Simulation summary

low-density amorphous InGaZnO4 (5.53 g/cm³), Ga atom (bonded to 4 O at 1.82 to 1.89 Å) (the higher in coupling of 2 such), defect-free, quenched sample 6; r2SCAN with semicore states (remark: such values missed their lab check; a learned potential made the glass); ⁷¹Ga QCC (C_Q) 15.5 MHz